MgCdZn2O4 in Pm | PBEsol | lattice constant a: 5.666 Å | lattice constant b: 3.316 Å | lattice constant c: 5.714 Å
HfI4 in P2/c, monoclinic | PBE+D3(BJ) | lattice constant a: 7.155 Å | lattice constant b: 8.345 Å | lattice constant c: 6.994 Å | density: 5.750 g/cm³ | mean distance to the nearest neighbour: 2.761 Å | β of the conventional cell: 108.4 ° [experiment: HfI4 (C2/c): density = 5.5 g/cm³]
TiMg2GeO6 in R3, rhombohedral, Bi on the Mg site (site 1 of 2), 1 of 8 replaced | PBE | lattice constant a: 5.142 Å | lattice constant c: 14.02 Å | mean distance from the doped site to its 6 nearest neighbours: 2.324 Å | change in volume per atom: 3.923 %
SnHfS4 in P3m1, trigonal | PBE+D3(BJ) | lattice constant a: 3.632 Å | lattice constant c: 11.68 Å
AlInS3 in R3c, rhombohedral | PBEsol | lattice constant a: 6.296 Å | lattice constant c: 16.82 Å
IrO2 in P42/mnm | r²SCAN | lattice constant a: 4.487 Å | lattice constant c: 3.162 Å [experiment: a = 4.49, c = 3.14 Å (rutile)]
MnNaAs in P4/nmm, tetragonal, Mg on the Mn site, 1 of 8 replaced | PBE | lattice constant a: 4.149 Å | lattice constant c: 7.115 Å | mean distance from the doped site to its 4 nearest neighbours: 2.638 Å | change in volume per atom: 2.127 %
Mo2SSe2Te in P3m1, trigonal, Br on the S site, 1 of 4 replaced | PBE+D3(BJ) | lattice constant a: 3.303 Å | lattice constant c: 12.89 Å | mean distance from the doped site to its 3 nearest neighbours: 2.601 Å | change in volume per atom: 1.132 %
SnSi3 in R3m, rhombohedral | PBEsol | lattice constant a: 4.035 Å | lattice constant c: 19.86 Å
VSe in P63/mmc, hexagonal | PBEsol (remark: not the ground state) | lattice constant a: 3.659 Å | lattice constant c: 5.776 Å | density: 6.441 g/cm³ | mean distance to the nearest neighbour: 2.559 Å | shortest distance between two atoms: 2.559 Å [experiment: a = 3.66, c = 5.95 Å (NiAs type)]
Li4Cl3Br in R-3m, rhombohedral | PBE | lattice constant a: 3.706 Å | lattice constant c: 36.26 Å | density: 2.472 g/cm³ | mean distance to the nearest neighbour: 2.607 Å | mean distance from Br to its 6 nearest neighbours: 2.692 Å
Si8C7Ge in Pm, monoclinic, P on the Si site (site 8 of 8), 3.12% P substitution | PBE | lattice constant a: 7.651 Å | lattice constant b: 3.152 Å | lattice constant c: 7.657 Å | mean distance from the doped site to its 3 nearest neighbours: 1.868 Å | change in volume per atom: -0.149 %